Calculated properties

| crystal | symmetry | system | functional | remark | result |
|---|---|---|---|---|---|
| Ge3 Os1 Y1 | I4mm | - | DFT-PBEsol | - | lowest optical phonon at the zone centre (negative if imaginary) 92.32 cm⁻¹ |
| Ti2Au2C | R-3m | - | MACE-MPA-0 (machine-learned potential) | - | lowest optical phonon at the zone centre (negative if imaginary) 41.42 cm⁻¹ |
| LaAuO2 | R-3m | - | DFT (LDA) | - | lowest optical phonon at the zone centre (negative if imaginary) 83.15 cm⁻¹ |
| Al5 N2 P2 Sb1 | R3m | +2.25% strain along [11-20], no Poisson relaxation | PET-OMat-S (machine-learned potential) | - | lowest optical phonon at the zone centre (negative if imaginary) 54.90 cm⁻¹ |
| Co3 Ga1 Mg2 | R-3m | (0001) biaxial strain, ε = -2% | SevenNet-l3i5 (machine-learned potential) | - | lowest optical phonon at the zone centre (negative if imaginary) 95.58 cm⁻¹ |
| Cu2ZnSiS2Se2 | Fmm2 | -3% biaxial strain in the (001) plane | hybrid DFT (HSE06) | - | lowest optical phonon at the zone centre (negative if imaginary) 71.33 cm⁻¹ |
| Bi2 O6 Ti1 Zn1 | R3 | - | DFT (r2SCAN) | - | lowest optical phonon at the zone centre (negative if imaginary) 82.33 cm⁻¹; mean electronic relative permittivity 6.044; long-wavelength refractive index (mean over directions) 2.458; birefringence (extraordinary less ordinary index) -0.143 |
| L12 TaRh3 | - | uniaxial strain ∥ [110]: -3.6% | PET-OMAD-S (machine-learned potential) | - | lowest optical phonon at the zone centre (negative if imaginary) 132.8 cm⁻¹ |
| Ag3 K1 Se4 Zr1 | P-43m | uniaxial strain ∥ [110]: +0.8% | DFT (r2SCAN) | - | lowest optical phonon at the zone centre (negative if imaginary) 36.14 cm⁻¹ |
| Hg3 S1 Se1 Te1 | Imm2 | - | DFT-PBEsol | - | lowest optical phonon at the zone centre (negative if imaginary) 16.35 cm⁻¹ |
| cubic Laves phase TiCo2 | - | strained +5.4% in shear between [001] and [110] | DFT (r2SCAN) | - | lowest optical phonon at the zone centre (negative if imaginary) -55.54 cm⁻¹ |
| Cs1 Nb1 Rb2 S4 | I-42m | - | SG4 | - | lowest optical phonon at the zone centre (negative if imaginary) 21.55 cm⁻¹; mean electronic relative permittivity 3.092; long-wavelength refractive index (mean over directions) 1.758; birefringence (extraordinary less ordinary index) -0.052 |
| Ag2 Al2 Mg1 | C2/m | (001) biaxial strain, ε = +1.2% | PET-MAD-S 1.6 (machine-learned potential) | - | lowest optical phonon at the zone centre (negative if imaginary) 72.86 cm⁻¹ |
| Al3 As2 Bi1 | Imm2 | - | DFT-PBEsol | - | lowest optical phonon at the zone centre (negative if imaginary) 52.90 cm⁻¹ |
| Pd2 Ta3 | I4/mmm | (001) biaxial strain, ε = -1% | hybrid DFT (HSE06) | - | lowest optical phonon at the zone centre (negative if imaginary) 104.2 cm⁻¹ |
| Ba1 Ca1 Ga1 | P4/nmm | - | hybrid DFT (HSE06) | - | lowest optical phonon at the zone centre (negative if imaginary) 34.42 cm⁻¹ |
| Al2 Pd1 Se4 | P-42m | - | PET-OMAD-S (machine-learned potential) | - | lowest optical phonon at the zone centre (negative if imaginary) 65.71 cm⁻¹ |
| Cd1 Mg1 S1 Te1 | P3m1 | uniaxial strain ∥ [0001]: +0.5% | PBEsol+D3(BJ) | - | lowest optical phonon at the zone centre (negative if imaginary) 34.47 cm⁻¹ |
| Cd2SnSiAs4 | I-42m | - | DFT (LDA) | - | lowest optical phonon at the zone centre (negative if imaginary) 47.26 cm⁻¹ |
| Ag2HgGeS3Te | Cm | +1.5% biaxial strain in the (001) plane | DFT-PBEsol | - | lowest optical phonon at the zone centre (negative if imaginary) 21.09 cm⁻¹ |
| Ga3 P2 Sb1 | I-4m2 | 6 GPa | DFT-PBEsol | - | lowest optical phonon at the zone centre (negative if imaginary) 43.70 cm⁻¹; mean lattice thermal conductivity at 300 K 21.56 W/(m K); lattice thermal conductivity across the c axis at 300 K 24.93 W/(m K); mean lattice thermal conductivity at 300 K with a single isotope of each element 22.30 W/(m K) |
| Ag3 S1 Se3 Ta1 | R3m | - | PET-OMat-S (machine-learned potential) | - | lowest optical phonon at the zone centre (negative if imaginary) 40.12 cm⁻¹ |
| Ni1 Pt2 W1 | I4/mmm | constrained to the WRu2Ni lattice | DFT-PBEsol | - | lowest optical phonon at the zone centre (negative if imaginary) 141.7 cm⁻¹ |
| Ba1 Pt2 Zn2 | I4/mmm | strained +1.12% in shear between [100] and [001] | DFT-PBEsol | - | lowest optical phonon at the zone centre (negative if imaginary) 60.39 cm⁻¹ |
| ordered Zr0.5Ti0.5Te2 | P2/m | (100) biaxial strain, ε = +2.4% | r²SCAN+D3(BJ) | - | lowest optical phonon at the zone centre (negative if imaginary) 74.53 cm⁻¹ |
| Cu2 Se4 Sn1 Zn1 | I-42m | (110) biaxial strain, ε = +1% | PET-OMAD-S (machine-learned potential) | - | lowest optical phonon at the zone centre (negative if imaginary) 59.87 cm⁻¹ |
| Al3 As1 N1 P1 | P3m1 | +2% strain along [1-100], no Poisson relaxation | PET-OMAD-S (machine-learned potential) | - | lowest optical phonon at the zone centre (negative if imaginary) 48.81 cm⁻¹ |
| Fr1 Li1 Mg1 Se1 Te1 | C2221 | - | DFT-PBEsol | - | lowest optical phonon at the zone centre (negative if imaginary) 35.45 cm⁻¹; mean electronic relative permittivity 4.920; long-wavelength refractive index (mean over directions) 2.218 |
| Al2 Ni4 Y1 Zr1 | P-6m2 | - | DFT-PBEsol | - | lowest optical phonon at the zone centre (negative if imaginary) 108.4 cm⁻¹; resistivity from phonons at 300 K (in the basal plane) 19.09 μΩ cm; resistivity from phonons at 300 K (along c) 41.93 μΩ cm; electron-phonon coupling constant λ 0.336; electrons' mean free path at 300 K 5.197 nm |
| Ca1 Cu2 P2 | P-3m1 | - | DFT-PBEsol | - | lowest optical phonon at the zone centre (negative if imaginary) 87.69 cm⁻¹ |
| Ag1 Au1 Cu1 La1 | R3m | - | DFT-PBEsol | - | lowest optical phonon at the zone centre (negative if imaginary) 69.76 cm⁻¹; resistivity from phonons at 300 K (in the basal plane) 24.23 μΩ cm; resistivity from phonons at 300 K (along c) 56.48 μΩ cm; electron-phonon coupling constant λ 0.434; electrons' mean free path at 300 K 5.266 nm |
| L12 FePt3 | Pm-3m | +1.6% biaxial strain in the (001) plane | DFT (r2SCAN) | not the ground state | lowest optical phonon at the zone centre (negative if imaginary) 94.82 cm⁻¹ |